Formula	System	Theory	Remark	Impurity segregation energy from substitutional solution in bulk molybdenum, energetically most favourable site (negative if bound) [eV]
Cu solute atom at the Σ9 (114) symmetric tilt grain boundary about the [1-10] axis in body-centred cubic Mo	1 solute atom per 0.84 nm²	DFT (r2SCAN)	this method missed its lab check	-1.08